Calculated properties

Crystal  Case  Functional  Remark  Uncorrected oxygen incorporation energy at the stoichiometric interface with respect to O2 at 0 K [eV per O added]
a shorted capacitor of polar (Pca21) Hf0.5Zr0.5O2 (001) between O-ended IrO2(100) electrodes  8 cation planes thick, ordered alloy, rutile IrO2 strained to fit the film, abrupt single-domain model, polarization counted from cubic fluorite, with 1 O added for each outermost cation at its top interface, polarized away from the top interface  spin-polarized r²SCAN+rVV10 on geometries relaxed without spin  not checked against measurements; the film became distorted at an interface; the reference film became distorted at an interface; includes any change in the interface's reconstruction  0.58
short-circuited RuAl(110)/Hf0.5Zr0.5O2(001)/RuAl(110) capacitor with a ferroelectric Pca2_1 film  8 cation planes thick, ordered alloy, CsCl-type RuAl strained to fit the film, abrupt single-domain model, polarization counted from cubic fluorite, with 1 O added for each outermost cation at its top interface, polarized away from the top interface  PBEsol with a finer k-mesh on r²SCAN+rVV10 geometries  not checked against measurements; an electrode reconstructed; includes any change in the interface's reconstruction  -3.32
ferroelectric o-phase (Pca21) Hf0.5Zr0.5O2 (001) layer between two grounded Ta-terminated TaN (111) contacts  8 cation planes across the film, ordered alloy, misfit taken up by straining the rock-salt TaN, abrupt single-domain approximation, P measured from cubic fluorite, 1/2 O inserted per terminal cation at the top interface, downward polarization  PBEsol on r²SCAN+rVV10 geometries  not checked against measurements; an electrode reconstructed; an electrode reconstructed in the reference capacitor; includes any change in the interface's reconstruction  -5.08
ferroelectric orthorhombic (Pca2_1) Hf0.5Zr0.5O2(111) sandwiched between short-circuited Ir(111) electrodes  6 cation planes thick, ordered alloy, fcc Ir strained to fit the film, abrupt single-domain model, polarization counted from cubic fluorite, with 1/2 O added for each outermost cation at its top interface, polarized toward the top interface  PBEsol with a finer k-mesh on r²SCAN+rVV10 geometries  not checked against measurements; includes any change in the interface's reconstruction  -2.04
a shorted capacitor of polar (Pca21) Hf0.5Zr0.5O2 (111) between Pt(111) electrodes  6 cation planes thick, ordered alloy, fcc Pt strained to fit the film, abrupt single-domain model, polarization counted from cubic fluorite, with 1/2 O added for each outermost cation at its top interface, polarized away from the top interface  r²SCAN+rVV10  not checked against measurements; an electrode reconstructed; an electrode reconstructed in the reference capacitor; includes any change in the interface's reconstruction  -0.77
CoSi2(001)/Pca2_1-Hf0.5Zr0.5O2(001)/CoSi2(001) junction in short circuit with Si termination of both electrodes  8 cation planes thick, ordered alloy, fluorite-type CoSi2 strained to fit the film, abrupt single-domain model, polarization counted from cubic fluorite, with 1/2 O added for each outermost cation at its top interface, polarized away from the top interface  RPBE on r²SCAN+rVV10 geometries  not checked against measurements; the electrode is strained by up to 5.1%; includes any change in the interface's reconstruction  -3.31
MFM capacitor at V = 0 (film: Pca21 HfO2 (001), both electrodes: W (110))  8 cation planes thick, bcc W strained to fit the film, abrupt single-domain model, polarization counted from cubic fluorite, with 1/2 O added for each outermost cation at its top interface, polarized away from the top interface  RPBE on r²SCAN+rVV10 geometries  not checked against measurements; includes any change in the interface's reconstruction  -3.46